Simulation summary

formula & space group & system & method & result \\
\hline
TiPtSi$_{2}$ & - & (010)-oriented film, about 9 Å thick (on the ordered crystal's own axes), with Ge for the outermost Si & DFT-PBEsol & N(E) within ~0.2 eV of E$_{F}$ 0.618 states/eV per atom \\
B1 InN & - & (001) surface plane, 4.7 Å film & DFT (LDA) & N(E) within ~0.2 eV of E$_{F}$ 0.151 states/eV per atom \\
L10-ordered MnGa & - & (110) surface plane, 7.7 Å film & DFT-PBE & N(E) within ~0.2 eV of E$_{F}$ 0.860 states/eV per atom; maximum atom-resolved spin moment 3.138 Bohr magnetons \\
3R-NbSe$_{2}$ & - & 2D sheet, 1 layer & DFT-PBEsol & N(E) within ~0.2 eV of E$_{F}$ 0.855 states/eV per atom \\
TaMo4 & Fmmm & (010) surface, 9.1 Å film & DFT (LDA) & N(E) within ~0.2 eV of E$_{F}$ 0.876 states/eV per atom \\
Nb4CN & P21/m & (010) surface, 9.3 Å film & r2SCAN+rVV10 & N(E) within ~0.2 eV of E$_{F}$ 0.687 states/eV per atom \\
Ti$_{2}$NbN$_{3}$ & Immm & (001) surface plane, 18.3 Å film & DFT-PBE & N(E) within ~0.2 eV of E$_{F}$ 0.445 states/eV per atom \\
SnGe$_{4}$C & P3m1 & (11-20) surface plane, 5.8 Å film & DFT-PBEsol & N(E) within ~0.2 eV of E$_{F}$ 0.219 states/eV per atom \\